{"compound": "Si defect model 76421f (atoms added: 2 C and 1 H, atoms removed: 2 Si, net charge: +1)", "method": "PBEsol", "energy from the start [eV]": -1.95}
{"compound": "HfO2: polar orthorhombic HfO2 with 1 H added, in charge state +1, structure bc008b", "method": "DFT-r2SCAN", "energy from the start [eV]": -0.93}